Simulation summary

* cobalt iron aluminum oxide (CoFeAlO₄) (P4₁22), 600 K: r²SCAN+U lattice thermal conductivity within one 100 nm grain (a) 5.0 W/(m K), lattice thermal conductivity within one 100 nm grain (b) 5.0 W/(m K), lattice thermal conductivity within one 100 nm grain (c) 5.7 W/(m K)